Simulation summary

We ran PBEsol on monoclinic HgAg2SiOTeSe2 (Cm, monoclinic) (remark: doubtful: the gap is so narrow that the bands may be crossed or inverted) and found that its calculated E_gap is 0.04 eV.
We ran HSE06 on the (110) surface of HfNbMn2 (P4/mmm) (6.5 Å film) and found that its total magnetic moment per atom is 0.95 μ_B/atom.
When the neutral In_Cu defect (site 3 of 3) in monoclinic In2Cu9Mg (C2/m, monoclinic) (36-atom cell, from the pure elements) is calculated with BEEF-vdW (remark: doubtful: it includes the strain energy of another functional's geometry), the ΔE_f is 1.01 eV.
We ran PBEsol on the neutral V_C defect in Nb2SC MAX phase (32-atom cell) and found that its avg. 1NN radial relaxation around the defect (+ outward, − inward) is -0.029 Å and its largest displacement of a host atom is 0.056 Å.